Simulation summary

PBEsol run on Pca2₁ Hf0.25Zr0.75O2 with 12.5% Sc on cation sites, compensated by vacancies on 3.12% of O sites, unstressed, one Zr21Hf7Sc4O62 special quasi-random structure, single-domain, long axis labelled 1, positive 3 along the polarization relative to the fluorite parent phase (remark: not checked against measurements) finished: piezoelectric constant d31 = 8.2 pm/V, piezoelectric constant d32 = -6.7 pm/V, piezoelectric constant d15 = 2.0 pm/V, piezoelectric constant d24 = 15.5 pm/V